Computed values

the gas-phase ion-pair formation e⁻ + CHFI2 → CFI2⁺ + H⁻ + e⁻ | PBE0-D3(BJ)//ωB97X-D3(BJ) (remark: not checked against measurements) | minimum energy thermochemically required for the reaction at 0 K 10.95 eV
GaAs, Cl<sub>As</sub> defect, neutral, Cl relaxed off the site, 1e20 defects/cm³ | PBEsol (partly with r2SCAN force constants) + T-matrix and Boltzmann transport (remark: the same calculation in r2SCAN missed its lab check; rough, as an atom is too loosely held to be harmonic) | average phonon-defect relaxation rate 1/τ at 0.5 THz, force-constant change only 0.95 ns⁻¹ | average phonon-defect relaxation rate 1/τ at 1 THz, force-constant change only 120 ns⁻¹ | average phonon-defect relaxation rate 1/τ at 1.5 THz, force-constant change only 140 ns⁻¹ | average phonon-defect relaxation rate 1/τ at 2 THz, force-constant change only 76 ns⁻¹ | average phonon-defect relaxation rate 1/τ at 3 THz, force-constant change only 69 ns⁻¹ | average phonon-defect relaxation rate 1/τ at 4 THz, force-constant change only 230 ns⁻¹
single W atom on free-standing ML 1T-TiS<sub>2</sub> with a top-bottom S vacancy pair at the shortest possible separation | r2SCAN+rVV10 (remark: not checked against measurements; the empty opening is metastable; assumes that the spin changes freely; a lower state that displaces an atom of the sheet isn't counted) | out-of-plane migration barrier through the layer, starting at the deepest site 1.69 eV
the reaction Ru(dmbd)(CO)3* + O* → Ru(CH3C(CH)C(CH2)CH3)(CO)3* + OH* on Ru(0001) precovered with 5.0 O per nm², 1.59 nm² cell, dmbd: 2,3-dimethylbutadiene | rev-vdW-DF2 (remark: this method missed its lab check on clean surfaces' barriers; the clean surface's cell may differ in width) | ΔE<sub>TS</sub> relative to the clean surface (gas-phase reference for both) 0.86 eV
monoclinic (P21/c) Hf0.5Zr0.5O2 with Ti on 6.25% of the cation sites, clamped to the polar phase's (001) plane at -3% biaxial strain, in its own lowest orientation, one quasi-random Hf15Zr15Ti2O64 cell | DFT (r2SCAN) (remark: not checked against measurements) | total energy difference with respect to the Pca2_1 ferroelectric film -53.3 meV per formula unit
Al<sub>2</sub>O<sub>3</sub> (amorphous, 7.2 surface OH per nm²), C atom (in CH3; bonded to 3 H, and to Al of the surface) of reacted InMe3 (split into C2H6In (on O) and CH3 (on Al)), coverage 0.90 per nm² | PBEsol ΔSCF on r2SCAN+rVV10 geometries (remark: its lab check passed, but had no case like this; one small patch, and a learned potential made the glass; the surface is metastable, as it has a lower form; other products may be lower) | E<sub>B</sub>(C 1s) (adsorbate-free surface E<sub>vac</sub> = 0, calibrated to one experimental line) 287.93 eV
non-crystalline In-Ga oxide of metal composition In:Ga = 1:1, O atom (bonded to 3 In; 3.67 Å from the defect) at interstitial H (charge -1; as a hydroxyl; nearest metals Ga at 2.4 Å, Ga at 2.5 Å, In at 2.7 Å, In at 2.7 Å and Ga at 2.7 Å) | DFT (r2SCAN) (remark: not checked against measurements; a learned potential made the glass; metals trap two of the electrons, and in HSE06 such forms are almost never as stable as charge +1; includes a lasting rearrangement of the glass; without the cell's charged background, about 0.2 eV higher per unit of positive charge; with the core hole its sign may differ) | initial-state ΔBE(O 1s) vs. the O mean in the defect-free film -0.50 eV | O 1s binding energy shift in the initial-state approximation, relative to the same atom without the defect -0.24 eV
(111) surface of silicon with every outermost atom terminated by a single hydrogen atom, etch step (*Si)GeCl3 + HCl(g) → *SiH + GeCl4(g) (HCl breaking the last Ge-Si back bond), 1.15 nm² cell | HSE06-D3(BJ)//r2SCAN+rVV10 with a CCSD(T) cluster correction (remark: not checked against measurements) | adsorption energy of the pre-reaction complex (negative if exothermic) -0.22 eV | energy of the separated products relative to the separated reactants 0.34 eV | reaction energy ΔE<sub>r</sub> (free reactants to adsorbed products, desorption excluded) -0.04 eV | energy required to desorb the volatile reaction product 0.37 eV
SiOCN (amorphous, 11 at% H, model formula Si<sub>40</sub>O<sub>40</sub>N<sub>18</sub>C<sub>10</sub>H<sub>14</sub>), reaction Si-O + HF → Si-F + H-O of one molecule with one Si-O bond, at one 1.63 Å bond picked for a low transition state, with the attacked Si bonded to 4 O, and the leaving O to 2 Si at an angle of 144° to the bond, at the transition state | r2SCAN+rVV10 (remark: the glass is a bond-switching model) | net charge on the attacked Si by Bader partitioning 3.26 e | Bader charge on the leaving O atom -1.56 e | Bader effective charge of the F atom originating from the molecule -0.80 e | net Bader charge on the transferring H 0.68 e
a 5-layer stack of WS2 in AbA BcB CbC BcB CaC stacking, sites lettered from the bottom, anions in capitals | optB86b-vdW (remark: not checked against measurements) | vertical distance between the adjacent surface atomic planes of layers 1 and 2, counted from the bottom 3.066 angstrom | vertical distance between the adjacent surface atomic planes of layers 2 and 3, counted from the bottom 3.073 angstrom | vertical distance between the adjacent surface atomic planes of layers 3 and 4, counted from the bottom 3.074 angstrom | vertical distance between the adjacent surface atomic planes of layers 4 and 5, counted from the bottom 3.067 angstrom
gas-phase reaction cyclo[C(CH3)(SiI3)CHCHCHCH] → cyclo[CHCHCHCHCI(CH3)] + SiI2 | optB88-vdW//PBE0-D3(BJ) (remark: not checked against measurements) | molar enthalpy of reaction at 298 K 238.8 kJ/mol
gas-phase dissociation MeCp⁺ → C5H4⁺ (SMILES [C]1C=CC=C1) + CH3, parent molecule: methylcyclopentadienyl radical | ωB97M-V//ωB97X-D3(BJ) (remark: not checked against measurements; a ground state's spin is unsure) | D(0 K) 5.10 eV
O interstitial in amorphous InGaZnO<sub>4</sub> (cooling rate 3 K/ps), at a site where it rests at charge 0 as a peroxide ion, with O bonded to Ga at 1.98 Å, In at 2.13 Å, and O bonded to Zn at 2.01 Å, In at 2.23 Å | hybrid DFT (HSE06) (remark: a learned potential made the glass; not checked against measurements, and a related check on crystals missed; the RPA puts such levels lower in energy; one site in one model) | transition level (0/2-) below E<sub>c</sub> 0.97 eV
RuP<sub>3</sub> (P-1, No. 2) | rev-vdW-DF2 | d<sub>min</sub>(P-P) 2.200 angstrom | closest P-Ru contact 2.299 angstrom | d<sub>min</sub>(Ru-Ru) 2.814 angstrom
zircon-type HfSiO<sub>4</sub>, Ge<sub>Hf</sub> defect, charge -1, spin 1/2, about C2v symmetry, nucleus: O with 1 Si at 1.60 Å and 1 Hf at 2.01 Å, 2.64 Å from the atom with the most spin, mean of 2 alike | r2SCAN on HSE06 geometries (remark: this charge is never the stable one; in a test radical the isotropic part was over 25% off the all-electron value) | isotropic part of the ¹⁷O hyperfine tensor -12.4 MHz | anisotropic ¹⁷O hyperfine coupling constant b (A∥ = a + 2b) -4.44 MHz
gaseous dibromosilane (SiH2Br2), Br atom (bonded to Si; one of 2 alike), isolated molecule | r2SCAN ΔSCF on r2SCAN+rVV10 geometries | Br 3d5/2 core ionization energy (vacuum-level reference, calibrated using one measured peak) 76.46 eV | Br 3d5/2 core-level shift with respect to H-bound Br in gaseous HBr -0.90 eV | initial-state contribution to the Br 3d5/2 core-level shift relative to Br bonded to H in gas-phase HBr -0.04 eV | final-state effect on the Br 3d5/2 core-electron binding energy shift from Br bonded to H in gaseous HBr -0.86 eV
4H-SiC (space group P6₃mc) with 0.781% of the C atoms replaced by P (3.8×10²⁰ cm⁻³), periodic array of neutral dopants, site beside 4 Si (quasi-cubic), at the undoped r2SCAN lattice, site symmetry 3m, no spin-orbit coupling | TASK on r2SCAN geometries (remark: not checked against measurements; another form is close in energy, and other methods may prefer it) | n/N<sub>D</sub> 1
the reaction Ru(OH)* → Ru* + OH* on Ru/Si-terminated CsCl-type RuSi(110) | harmonic transition-state theory on rev-vdW-DF2 (remark: this method missed its lab check on barriers; the surface itself rearranges) | lg(k<sub>fwd</sub>/s⁻¹) at 200 °C 3.8 | lg(k<sub>fwd</sub>/s⁻¹) at 300 °C 5.3 | lg(k<sub>fwd</sub>/s⁻¹) at 400 °C 6.3 | lg(k<sub>rev</sub>/s⁻¹) at 300 °C, site-normalised, unit coverages 8.7
SiCl<sub>2</sub>I* dissociation to SiCl<sub>2</sub>* + I* over the hexagonal MoSi<sub>2</sub>(10-11) surface with Si termination | rev-vdW-DF2 (remark: not checked against measurements; the surface itself rearranges) | reaction energy at infinite separation of the adsorbed species -0.82 eV
the reactant complex of the gas-phase reaction HfI4 + Si(O)(OSiH3)2 → Hf(OSiI(OSiH3)2)I3, singlet; second reactant: a molecular model of a silanone, which is an Si=O; surface modeled: silica | ωB97M-V//ωB97X-D3(BJ) (remark: not checked against measurements) | enthalpy at 298 K with respect to the infinitely separated reactants -91.6 kJ/mol
SiO<sub>2</sub> (amorphous, 4.1 surface OH per nm²), N atom (in C2H8N, which has no bond to the surface; bonded to 2 H and 2 C; donating 2 H bonds to O) of reacted HNMe2 (turned into C2H8N (with H from the slab, with no bond to the surface)), coverage 0.69 per nm² | HSE06 ΔSCF on r2SCAN+rVV10 geometries (remark: not checked against measurements; one small patch, and a learned potential made the glass; the surface is metastable, as it has a lower form; other products may be lower) | core-level N 1s binding-energy shift (relative to N bonded to H and 2 C in gaseous HNMe2) 2.12 eV
intermediate complex on the reactant side of the transition state for the gas-phase insertion SiH<sub>3</sub>N(CH<sub>3</sub>)<sub>2</sub> + SiH<sub>2</sub> → CH<sub>3</sub>N(CH<sub>3</sub>)SiH<sub>2</sub>SiH<sub>3</sub>, singlet | PW6B95-D3(BJ)//ωB97X-D3(BJ) (remark: not checked against measurements) | enthalpy at 298 K with respect to the infinitely separated reactants -127.2 kJ/mol
CHCC(ads) → CH(ads) + C2(ads) on Ni(111) | rev-vdW-DF2 | r‡(C–C), breaking bond 1.94 angstrom | imaginary frequency of the transition state (magnitude, rigid slab) 484 1/cm | net QTAIM charge on the adsorbate in the transition state -1.06 e | ΔZPE‡ (forward) -0.06 eV
substitutional Ru on one Si site 5.1 Å below the Si-terminated PtSi(011) surface, axes b < a < c, Ru relaxes off the site | rev-vdW-DF2 (remark: this method missed its lab check on pure metals) | formation energy of substitutional Ru on the Si site (referenced to the elemental solids) 2.73 eV
CH<sub>3</sub>CO* dissociation to CH<sub>3</sub>C* + O* at the (111) surface of rhodium | harmonic transition-state theory on r2SCAN+rVV10//rev-vdW-DF2 (remark: the same calculation in rev-vdW-DF2 missed its lab check on barriers; the slab's lower magnetic state isn't used) | lg(k<sub>fwd</sub>/s⁻¹) at 200 °C -1.3 | lg(k<sub>fwd</sub>/s⁻¹) at 300 °C 1.1 | lg(k<sub>fwd</sub>/s⁻¹) at 400 °C 2.8 | lg(k<sub>rev</sub>/s⁻¹) at 300 °C, site-normalised, unit coverages -2.6
elementary step CHNH<sub>2</sub>* + * → CNH<sub>2</sub>* + H* on TaSi<sub>2</sub>(10-12) with Si termination | harmonic transition-state theory on optB88-vdW//rev-vdW-DF2 (remark: the same calculation in rev-vdW-DF2 missed its lab check on barriers; the surface itself rearranges) | lg(k<sub>fwd</sub>/s⁻¹) at 200 °C 4.3 | lg(k<sub>fwd</sub>/s⁻¹) at 300 °C 5.9 | lg(k<sub>fwd</sub>/s⁻¹) at 400 °C 7.0 | lg(k<sub>rev</sub>/s⁻¹) at 300 °C, site-normalised, unit coverages 5.1
*Ti(NH<sub>2</sub>)Cl<sub>4</sub> → *Ti(NH<sub>2</sub>)Cl<sub>3</sub> + *Cl on the N/Ti-terminated TiN(100) facet | optB88-vdW//rev-vdW-DF2 (remark: this method puts whole depositions too far uphill) | reaction energy at infinite separation of the adsorbed species -0.75 eV
anatase polymorph of TiO<sub>2</sub>, (101) film at +3% biaxial strain, space group C2/m, the ideal anatase cell's axes, single domain at 0 K and fixed strain | DFT (PBEsol) (remark: the same calculation in r2SCAN+rVV10 missed its lab check) | cross-plane relative permittivity ε<sub>r</sub> from the D–E chord between ±1 MV/cm 46.5 | change in out-of-plane polarization from 0 to 1 MV/cm 4.03 μC cm⁻² | dielectric energy storage density under a field of 1 MV/cm perpendicular to the film 2.01 J/cm³
reactant adduct in the vapor-phase ligand-exchange step TaCl<sub>5</sub> + AlH(CH<sub>3</sub>)<sub>2</sub> → TaHCl<sub>4</sub> + Al(CH<sub>3</sub>)<sub>2</sub>Cl, singlet | PBE0-D3(BJ)//ωB97X-D3(BJ) (remark: not checked against measurements) | enthalpy at 298 K with respect to the infinitely separated reactants -78.3 kJ/mol
polar dissociation of an isolated B(SiH<sub>3</sub>)<sub>2</sub> molecule to B(SiH<sub>3</sub>)⁺ and SiH<sub>3</sub>⁻ by electron impact | ωB97M-V//ωB97X-D3(BJ) (remark: not checked against measurements) | minimum energy thermochemically required for the reaction at 0 K 10.08 eV
clean Mo(110) surface, surface Mo atom (bonded to H and 10 Mo, and to C of the adsorbate; level with the adsorbate-free surface's top heavy atom) beside reacted SiMe3(NMe2) (split into C4H12NSi (on Mo) and CH3 (on Mo)), coverage 0.89 per nm² | r2SCAN on r2SCAN+rVV10 geometries (remark: other products may be lower) | ground-state QTAIM charge of Mo 0.14 e | Bader charge of Mo with the core hole (hole charge included) -0.31 e
one hafnium atom substituting for silicon in the uppermost plane of the silicon-terminated (112) face of tetragonal WSi<sub>2</sub> | r2SCAN+rVV10 on rescaled rev-vdW-DF2 geometries (remark: the same calculation in rev-vdW-DF2 missed its lab check on pure metals) | formation energy of substitutional Hf on the Si site (referenced to the elemental solids) -0.16 eV | segregation energy relative to the equivalent site 4.4 Å below the surface (negative if this site is favored) -1.44 eV